When HfCl4 adsorbed on a full inhibitor layer of benzenethiol (bound by PhSH → C6H5S* + ½ H2; 1.9 per nm²), less one molecule per cell, on clean Ru(0001) surface (1.57 nm² cell) is calculated with transition-state theory on rev-vdW-DF2//r2SCAN+rVV10 (remark: not checked against measurements; with estimated vibrations), the activation energy for molecular desorption from the Arrhenius equation at 250 °C is 2.46 eV, the log10 of the rate coefficient for molecular desorption in s⁻¹ at 150 °C is -11.8, the log10 of the rate coefficient for molecular desorption in s⁻¹ at 250 °C is -6.1 and the log10 of the rate coefficient for molecular desorption in s⁻¹ at 350 °C is -2.3.